DFT results

| Compound | Space group | System | Functional | Near-Fermi-level density of states (DOS, window half-width ≈ 0.2 eV) [states/eV per atom] |
|---|---|---|---|---|
| tetragonal La2Sb | I4/mmm | (100) facet, 9.3 Å thick layer | DFT (r2SCAN) | 1.265 |
| monoclinic IrRhPd2 | C2/m | (010) facet, 6.8 Å thick layer | DFT (PBEsol) | 1.835 |